Task: estimate the DFT-LDA result for Co5Cu (Cmmm) (+0.75% equibiaxial strain in (100)).
Answer: net magnetic moment μ 1.31 μB/atom